We ran r2SCAN on PtCoO2 in R-3m (delafossite structure, in shear on (0001) along [0-110], other stresses relaxed) and found that its shear modulus (at small strain) is 85 GPa. When GeNi in Pnma (MnP-type, b < a < c, (101)[010] shear, all other stress components relaxed) is calculated with r2SCAN, the shear modulus (at small strain) is 98 GPa.